[r2SCAN on r2SCAN+rVV10 geometries] pristine Ir(111), surface Ir atom (bonded to 9 Ir, and to C and Al of the adsorbate; 0.2 Å above the adsorbate-free surface's top heavy atom) beside intact adsorbed AlMe2Cl, coverage 0.98 per nm² (remark: partly dissociated, with a bond stretched by over 18%): ground-state partial charge on Ir from Bader analysis = -0.21 e, Bader charge on Ir in the core-hole state, including the charge of the hole = -0.33 e